Ni in place of one Si atom in the top plane of the Ni/Si-terminated NiSi(111) surface, lattice parameters b < a < c, Ni moves off the lattice site on relaxation / RPBE on rescaled rev-vdW-DF2 geometries (remark: the same calculation in rev-vdW-DF2 missed its lab check on pure metals; a host atom moved far off its site) / formation energy of substitutional Ni with respect to elemental solid Si and ferromagnetic bulk Ni: 0.63 eV / segregation energy ΔE_seg referenced to a like site 4.9 Å beneath the surface (negative values favour this site): -0.69 eV
O substituting for one Cu atom in the first layer of the Cu(100) surface, O displaced from the lattice site after relaxation / RPBE on rescaled rev-vdW-DF2 geometries (remark: the same calculation in rev-vdW-DF2 missed its lab check on pure metals) / formation energy of substitutional O on the Cu site relative to H2O(g) − H2(g) and Cu(s): 1.14 eV / segregation energy ΔE_seg referenced to a like site 5.4 Å beneath the surface (negative values favour this site): -1.77 eV